Pd6InGe (space group P4/mmm); DFT (r2SCAN); reflectance at 450 nm: 63 %; reflectance at 550 nm: 67 %; reflectance at 633 nm: 68 %; reflectance at 650 nm: 67 %
Ba2RhCu (space group P6_3/mmc); r2SCAN+rVV10; reflectance at 450 nm: 46 %; reflectance at 550 nm: 45 %; reflectance at 633 nm: 40 %; reflectance at 650 nm: 41 %